At the PBEsol level, an Ir atom occupying an Al lattice site in wurtzite AlN (P6₃mc) (charge state +2) (remark: from a small supercell, whose images affect the defect strongly) shows a distance from Ir to N (the 3 nearest N) of 1.92 Å, a stretching force constant between Ir and N (the 3 nearest N) of 16.2 eV/Å², a distance from Ir to N (the 4th nearest N) of 2.03 Å and a stretching force constant between Ir and N (the 4th nearest N) of 9.2 eV/Å².